{"compound": "HfSeH₂", "space_group": "R3̄m, rhombohedral", "method": "HSE06+D3", "lowest optical phonon frequency at Γ (imaginary shown as negative) [1/cm]": 44.17}